Computed values

Formula  Symmetry  System  Functional  Remark  Result
4H-zinc sulfide  -  V_S× defect (site 2 of 2), under -1.5% of biaxial strain in the (0001) plane, 32-atom cell, Zn-rich  GGA-PBEsol  doubtful  formation energy 1.98 eV
PtSeTe  P3m1  -  r2SCAN meta-GGA  -  average DOS within approximately ±0.4 eV of the Fermi level 0.285 states/eV per atom
CdCl₄Mg  C2/m  two-dimensional (2D) nanosheet, 1 layer  PBE+D3(BJ)  -  cleaving energy 0.19 J/m²
Al₅As₅Ga₃N₃  Cm  V_Ga× defect (next to 2 As and 2 N), 32-atom cell  GGA-PBEsol  -  average outward displacement of the defect's nearest neighbors -0.120 Å; largest atomic shift in the host crystal 1.004 Å